Computed values

NaBeP in P63/mmc by HSE06 => average volume per atom 17 Å³ per atom
TlTiS2 in P-3m1 by r²SCAN => average volume per atom 21 Å³ per atom
Cs9Mo6Re5O40 in P1 by r²SCAN => average volume per atom 21 Å³ per atom
TbAlGeTe in P3m1 by r²SCAN => average volume per atom 27 Å³ per atom
La3B2N3 in Cm by r²SCAN => average volume per atom 16 Å³ per atom
Lu2PS in R-3m by r²SCAN => average volume per atom 20 Å³ per atom
Th5In3 in P63/mcm by r²SCAN => average volume per atom 31 Å³ per atom
TiNb2O7 in C2/m by r²SCAN => average volume per atom 13 Å³ per atom